## CaMnO$_{6}$Si$_{2}$ (R-3), uniaxial strain ε = -3% along [11-20]
PBEsol+SOC results
theoretical band gap: 0.90 eV